Calculated properties

Crystal & Symmetry & Theory & Result \\
\hline
ZrTaTi$_{6}$ & #38 & MACE-MPA-0 (machine-learned potential) & modulus of rigidity (Hill average) 20.78 GPa; VRH Young's modulus 59.27 GPa; isotropic Poisson ratio (VRH) 0.426; aggregate compressional wave velocity V$_{P}$ 5.010 km s⁻¹; shear sound speed (polycrystalline) 1.793 km s⁻¹; Debye temperature from elastic wave velocities 231.6 K \\
Na$_{2}$ThAs$_{2}$ & #164 & MACE-MPA-0 (machine-learned potential) & modulus of rigidity (Hill average) 24.98 GPa; VRH Young's modulus 63.71 GPa; elastic stiffness constant C$_{11}$ 87.34 GPa; elastic stiffness constant C$_{12}$ 36.18 GPa; elastic stiffness constant C$_{13}$ 31.44 GPa; elastic stiffness constant C$_{33}$ 60.32 GPa \\